Simulation summary

Q: What does DFT (r2SCAN) give for CoSi in P213, #198 (B20 structure, shear strain on (001) in the [010] direction, with all other stresses relaxed)?
A: The strain normal to the plane (at 1.4% shear strain) is 0.0 %, the strain normal to the plane (at 3.5% shear strain) is 0.1 %, the strain normal to the plane (at 7% shear strain) is 0.4 %, the strain normal to the plane (at 10.5% shear strain) is 0.9 %, the strain normal to the plane (at 14% shear strain) is 1.6 % and the strain normal to the plane (at 15.8% shear strain) is 2.0 %.

Task: estimate the DFT (r2SCAN) result for InSb in F-43m, #216 (shear plane (111), shear direction [11-2], remaining stresses zero).
Answer: strain normal to the plane (at 21% shear strain) -0.2 %, strain normal to the plane (at 24.5% shear strain) -0.3 %, strain normal to the plane (at 28% shear strain) -0.6 %, strain normal to the plane (at 31.5% shear strain) -1.0 %, strain normal to the plane (at 35% shear strain) -1.5 % and strain normal to the plane (at 38.5% shear strain) -2.1 %

Q: What does DFT (r2SCAN) give for HfO2 in Pca21, #29 (polar orthorhombic phase (b < c < a), resolved shear on (001) in [010], other stresses zero)?
A: The strain normal to the plane (at 1.4% shear strain) is 0.0 %, the strain normal to the plane (at 3.5% shear strain) is 0.0 %, the strain normal to the plane (at 7% shear strain) is 0.1 %, the strain normal to the plane (at 8.8% shear strain) is 0.2 %, the strain normal to the plane (at 10.5% shear strain) is 0.3 % and the strain normal to the plane (at 10.9% shear strain) is 0.4 %.

Task: estimate the DFT (r2SCAN) result for CuPd in Pm-3m, #221 (shear plane (110), shear direction [1-11], remaining stresses zero) (remark: past the first instability in r2SCAN).
Answer: strain normal to the plane (at 7% shear strain) 0.5 %, strain normal to the plane (at 7.9% shear strain) 0.7 %, strain normal to the plane (at 8.8% shear strain) 0.8 %, strain normal to the plane (at 10.5% shear strain) 1.1 %, strain normal to the plane (at 11.4% shear strain) 1.2 % and strain normal to the plane (at 11.8% shear strain) 1.2 %